crystal & symmetry & system & method & remark & lattice contribution to the thermal conductivity at 200 K [W m⁻¹ K⁻¹] & lattice contribution to the thermal conductivity at 400 K [W m⁻¹ K⁻¹] & lattice contribution to the thermal conductivity at 600 K [W m⁻¹ K⁻¹] \\
\hline
beta-Ga$_2$O$_3$ & - & beryllium dopant on a gallium site, 1 × 10²⁰ defects per cm³ on tetrahedral gallium sites, each of charge +1, excluding scattering by free electrons and holes, mean over crystal directions & HSE06 (partly with r2SCAN force constants) + T-matrix and Boltzmann transport & the same calculation in r2SCAN missed its lab check on dopants that give free carriers; the defect's scattering is probably a little low & 18.9 & 9.75 & 6.73 \\
β-Si3N4 & P63/m & C on N's site, 2c (on the threefold axis) N site, charge +1, C relaxed off the site, no free-carrier scattering, 1e20 defects/cm³, averaged over directions & HSE06 (partly with r2SCAN force constants) + T-matrix and Boltzmann transport & the same calculation in r2SCAN missed its lab check on dopants that give free carriers; the defect's scattering is probably a little low; this method makes the pure crystal's conductivity far too high & 224 & 102 & 66.5 \\
zinc-blende GeSi & F-43m & Ir on Si's site, ordered model, charge +1, no free-carrier scattering, 1e20 defects/cm³ & r2SCAN + T-matrix and Boltzmann transport & this method missed its lab check on dopants that give free carriers; the real, disordered material conducts heat much less well & 51.4 & 32.3 & 24.9 \\